With WC, we obtain for the Ru-Ni compound Ru₅Ni in P-6m2, hexagonal (at 5 GPa) a N(E) within ~0.2 eV of EF of 0.949 states/eV per atom.
With r2SCAN+D3(BJ), we obtain for Nb₄Se₃S₅ in Cm, monoclinic (remark: without LO-TO splitting) an ω_max(Γ) of 379 cm⁻¹.